DFT results

At the r2SCAN+rVV10 level, Ag3Au2Sb (P4/mmm) shows a calculated energy gap of 0.00 eV.